Computed values

According to PBEsol+DMFT, YMnFeGe2 (I-4m2) has a computed electronic band gap of 0.00 eV.
At the r²SCAN+D4 level, AgBrCl (P2_1/m) shows a computed electronic band gap of 0.00 eV.
According to rSCAN, Rh5Ir (P4/mmm) has a computed electronic band gap of 0.00 eV.
According to DD-RSH-CAM, Rb6OTe2 (Fm-3m) has a computed electronic band gap of 2.97 eV.
According to SCAN0, In2Sc3N5 (R3m) has a computed electronic band gap of 3.38 eV.
At the HSE06 level, silicon(IV) oxide (C222_1) (uniaxial strain ε = +1.5% along [001]) shows a computed electronic band gap of 7.45 eV. Experiment gives unstrained SiO2 (quartz, P3121) a band gap of 9.0 eV (approximate).
At the HISS level, V5Pt (Cmmm) shows a computed electronic band gap of 0.00 eV.
According to HSE06, K2Na2TiTe4 (C222) has a computed electronic band gap of 2.19 eV.
According to LDA, CsKScBiSe4 (P2/m) has a computed electronic band gap of 1.50 eV.
At the DSH level, AgBC4P4 (P-43m) shows a computed electronic band gap of 5.08 eV.
According to PBEsol0, HfSnS4 (Cm) has a computed electronic band gap of 2.61 eV.
At the PBEsol level, A15 elemental chromium shows a computed electronic band gap of 0.00 eV. Measurements on Cr (bcc, Im-3m) find a band gap of 0 eV (a metal, no gap).
At the DD-RSH-CAM level, KNa2PO3S (Cm) shows a computed electronic band gap of 7.47 eV.
According to HISS+SOC, BaHgZn2Ga (Imm2) (at a pressure of 2 GPa) has a computed electronic band gap of 0.00 eV.
According to MS0, HfSeS (P2/m) has a computed electronic band gap of 0.84 eV.
At the HSE06 level, CsGaS2 (C2) (on the lattice of CsGaSe2) shows a computed electronic band gap of 3.83 eV.